Formula & Symmetry & Case & Method & Electron affinity [eV] & lab value \\
\hline
MgO & Fm-3m, #225 & (001) face, film thickness 6.3 Å & HSE06@PBE & 1.44 & MgO (Fm-3m): electron affinity 1 eV \\